Q: What does DFT-PBE give for a neutral silicon monovacancy (site 4 of 4) in SnSi₄C₅ in P3m1 (30-atom cell, from the pure elements)?
A: The E_f is 7.27 eV.

Q: What does MS2 give for a neutral Cd vacancy (next to 4 Se) in Cd2SeS in P-4m2 (24-atom cell, from the pure elements) (remark: doubtful: it includes the strain energy of another functional's geometry)?
A: The E_f is 3.39 eV.

Task: estimate the DFT (LDA) result for a neutral zinc monovacancy (site 2 of 2) in MgZn₂O₃ in C2/m (24-atom cell, from the pure elements) (remark: doubtful: it includes the strain energy of another functional's geometry).
Answer: E_f 4.57 eV

Task: estimate the PBE+D3(BJ) result for a neutral In interstitial in InGaAl2Se6 in R3 (30-atom cell, from the pure elements) (remark: doubtful: it includes the strain energy of another functional's geometry).
Answer: E_f 1.30 eV